Calculated properties

| compound | system | method | remark | lowest-energy charge state with the Fermi level at the Si0.75Ge0.25 valence band edge [e] | stable defect charge state at E_F = E_C of Si0.75Ge0.25 [e] |
|---|---|---|---|---|---|
| Si vacancy with added H near the interface of HfO2/SiO2 on Si0.75Ge0.25(001) strained to Si | 3.1 Å into Si0.75Ge0.25 from interface 1 (top (001) face of Si0.75Ge0.25, in contact with SiO2) | TASK | one site in one model; shallow levels aren't counted | 0.00 | -1 |